{"compound": "a-InGaZnO4 cooled at a rate of 3 × 10¹² K/s", "system": "O atom (bonded to 1 In, 1 Ga and 2 Zn; to 1 In, 1 Ga and 1 Zn without the defect; 2.81 Å from the defect) at interstitial H (charge -1; as a hydroxyl; nearest metals Ga at 2.4 Å, Zn at 2.6 Å, Ga at 2.6 Å, In at 2.7 Å and In at 2.9 Å)", "method": "DFT-r2SCAN", "remark": "such values missed their lab check; a learned potential made the glass; metals trap two of the electrons, and in HSE06 such forms are almost never as stable as charge +1; includes a lasting rearrangement of the glass", "NQCC C_Q for ¹⁷O [MHz]": 6.06, "electric-field-gradient (EFG) asymmetry η": 0.27}